Calculated properties

1. pristine (111) facet of Au, ordered monolayer of C6H6O (R-OH → RO* + ½ H2, R = phenyl), 2-molecule cell, 4.58 molecules/nm²: rev-vdW-DF2 (remark: this kind of calculation missed its lab check; without the herringbone reconstruction) ML thickness (top atom of uncoated substrate to top atom of film, leaving out H) 5.6 angstrom
2. pristine (111) facet of Pt, ordered monolayer of the carboxylic acid C12H24O2 (R-COOH → RCOO* + ½ H2, R = undecyl), 1-molecule cell, 3.75 molecules/nm²: rev-vdW-DF2 (remark: this kind of calculation missed its lab check) ML thickness (top atom of uncoated substrate to top atom of film, leaving out H) 12.7 angstrom